DFT results

According to DFT (PBEsol), CrFe2 (Fmmm, orthorhombic) (remark: not the ground state) has an average volume per atom of 10.9 Å³ per atom.
At the SevenNet-l3i5 (machine-learned potential) level, ZrTiS4 (P21212) shows a B0 of 74 GPa.
According to DFT (r2SCAN), the (0 0 1) C54 TiGe2 surface (6.6 Å thin film) has a density of states within about 0.2 eV of the Fermi energy of 0.998 states/eV per atom.
According to DFT (r2SCAN), the (1 1 0) YScInN3 surface (I4mm, tetragonal) (7.0 Å thin film) has an E_vac − E_CBM of 2.59 eV.